First-principles data

[transition-state theory on HSE06-D3(BJ)//r²SCAN+rVV10] bare amorphous HfO2, methoxo(methyl)bis(methylcyclopentadienyl)hafnium adsorbed, 1.19 nm² cell, gas at 10 Pa (remark: not checked against measurements; crowded by its periodic images; one patch of a glass that a learned potential made; the adsorbed molecule has a nearly broken bond): lg θeq for molecular adsorption at 250 °C, with no reactions considered = 0.0